hexagonal ordered Cs2.5K0.5Bi (space group P-6m2), sodium dopant on a potassium site (Na_K), 1 of 4 replaced / HSE06 / calculated energy of the lowest unoccupied state relative to the highest occupied state 0.189 eV
rhombohedral MgLa2CoO6 (space group R-3), iridium dopant on a cobalt site (Ir_Co), 1 of 4 replaced / r2SCAN / total magnetization of the cell 4 μB / largest local spin magnetic moment μ_spin 1.038 μB
tetragonal IrAl5 (space group I4/mcm), neutral iridium vacancy (V_Ir), 48-site supercell / optB88-vdW / DOS near EF (about ±0.4 eV) 0.333 states/eV per atom
hexagonal Ti4SnBiN2 (space group P-6m2), neutral bismuth vacancy (V_Bi), 32-site supercell / r2SCAN / average nearest-neighbor outward relaxation at the defect site 0.002 angstrom / maximum displacement of a host atom from its unrelaxed position 0.022 angstrom
WMo2VSe8 (space group Pmm2), neutral H interstitial, 24-atom cell / r²SCAN-L / DOS near EF (about ±0.4 eV) 0.250 states/eV per atom
GaAl3P3As, (11-20) thin film, thickness ≈ 10 Å, indices referred to the ordered cell, N substituted for the outermost As / HISS+SOC / EA 3.47 eV
InSiTe3, Ge substituting for In in a sheet, 1 in 6 / sX-LDA (remark: doubtful: the run may have ended in a false, metastable or unconverged electronic or spin state) / EA 5.37 eV
LaNi2SbN (space group Cmcm), (100) surface, 7.5 Å film / r²SCAN+rVV10 / DOS near EF (about ±0.2 eV) 0.632 states/eV per atom
cubic PtGaGe (space group F-43m), (110) facet, 10.5 Å thick film / r²SCAN+SOC (remark: doubtful) / DOS near EF (about ±0.2 eV) 0.365 states/eV per atom
orthorhombic Pb3Se2S (space group Cmcm) / SOGGA / θD from elastic constants 186.4 K
tetragonal ScHfPd6 (space group P4/mmm), cadmium dopant on a palladium site (Cd_Pd) (next to 4 Hf and 8 Pd), 1 of 24 replaced / MACE-MPA-0 (machine-learned potential) / ΔE_sub 1.23 eV
NaRuPb2O6 (space group P21/c), (001) surface, 16.1 Å film / r2SCAN / mean nearest-neighbour distance 2.022 angstrom / distance between the top and bottom atomic planes of the slab 15.90 angstrom / smallest interatomic separation 1.794 angstrom
tetragonal Pd9NiSn2 (space group P4/mmm), lead dopant on a tin site (Pb_Sn), 1 of 4 replaced / PBEsol / DOS near EF (about ±0.4 eV) 1.031 states/eV per atom / spin polarization near EF -18.02 %
tetragonal Al4P2AsSb (space group I-4), carbon dopant on a phosphorus site (C_P) (site 1 of 2), 1 of 8 replaced / optB88-vdW / calculated widest band gap in the vicinity of the Fermi level 1.166 eV / calculated energy of the lowest unoccupied state relative to the highest occupied state 0.000 eV
AgAl4 (space group I4/mmm), Cd substituting for Ag, 1 in 5 / vdW-DF2 / ΔE_sub 0.51 eV
rhombohedral Mn3Fe3Ni (space group R3m), copper dopant on an iron site (Cu_Fe) (next to 6 Fe, 5 Mn and 3 Ni), 1 of 12 replaced / HSE06 (remark: doubtful: the result may owe much to the strain of another method's geometry) / DOS near EF (about ±0.4 eV) 0.322 states/eV per atom / spin polarization near EF -13.01 % / total magnetization of the cell 72.29 μB / largest local spin magnetic moment μ_spin 3.756 μB